Calculations on a slab model of the orthorhombic Pca21 Hf0.5Zr0.5O2 (001) surface (free-standing, 6 cation layers) (c polar axis, Hf and Zr ordered in alternate planes, 1×2 lateral cell, 2 pairs of OH⁻ (positive face) and H⁺ (negative face), 1 Zn at Hf sites plus 1 O vacancy per 53 Å² cell, dopants in the surface cation layer of the negative face) with one-shot HSE06 on r²SCAN+rVV10 orbitals and geometries (remark: the same calculation in r2SCAN+rVV10 missed its lab check; includes a lasting rearrangement of the host; the doped film is only metastable with the dopants in the middle; includes a rearrangement of a face with the dopants in the middle) yield a segregation energy from the film's middle (negative if favorable) of -1.165 eV per Zn.